First-principles data

- W2TiRuO8 [Cm]: r2SCAN heat of formation -2.12 eV/atom
- Ga3Al3As5Sb [P3m1], +2% biaxial strain in the (0001) plane: LDA strain energy per atom 8.817 meV atom⁻¹, half-trace of the in-plane stress tensor (compression negative) 2.954 GPa